{"formula": "ZnO:Be (8.33 cat%), layered hexagonal structure with the layers fixed flat", "case": "wz (0001) in-plane lattice, ε∥ = +3%, 1 SQS, Zn44Be4O48", "xc": "GGA-PBEsol", "remark": "not checked against measurements", "a [Å]": 3.277, "c [Å]": 4.698}